Calculations on Ti4CN3 (Pmmm) with GFN1-xTB (tight binding) yield a volume of 9.4 Å³/atom. Calculations on SiGe (Pmma) with GFN1-xTB (tight binding) yield a bulk modulus of 77 GPa. Calculations on sodium lead iron fluoride (NaPbFe2F9) (C2/c) with PBE+U yield a formation energy of -2.75 eV/atom. With PET-OMAD-S (machine-learned potential), we obtain for SrBaHf2O6 (P4/mmm) (-1% uniaxial strain along [110]) a volume of 14.0 Å³/atom.